{"compound": "amorphous InGaZnO₄ (a-InGaZnO₄)", "system": "O atom (bonded to 2 In and 1 Zn; 2.80 Å from the defect) at interstitial H (charge -1; as H on metal; nearest metals Zn at 1.6 Å, Zn at 1.8 Å, Ga at 2.6 Å, Zn at 2.7 Å and In at 3.2 Å)", "method": "r²SCAN", "remark": "such values missed their lab check; a learned potential made the glass; usually not the lowest form at this charge", "nuclear quadrupole coupling constant C_Q of ¹⁷O [MHz]": 4.01, "η (EFG)": 0.40}